First-principles data

With DD-PBE0 on HSE06 geometries, we obtain for the O-O pair (O_N–O_N) in 2H-AlN (charge +1, spin 1/2, about Cs symmetry, nucleus: Al with 4 N at 1.88 to 1.90 Å, 3.12 Å from the atom with the most spin) (remark: this charge is never the stable one) a ²⁷Al nuclear quadrupole coupling constant (NQCC) of 1.54 MHz and a Voronoi spin population of the atom of 0.010 electrons. Calculations on the vacancy-Hf pair (V_O–Hf_Al) in alpha-Al₂O₃ (R-3c) (charge 0, spin 1/2, about C1 symmetry, nucleus: Al with 5 O at 1.81 to 2.02 Å, 2.69 Å from the atom with the most spin) with r2SCAN on HSE06 geometries yield a ²⁷Al nuclear quadrupole coupling constant (NQCC) of -7.66 MHz and a Voronoi spin population of the atom of 0.151 electrons.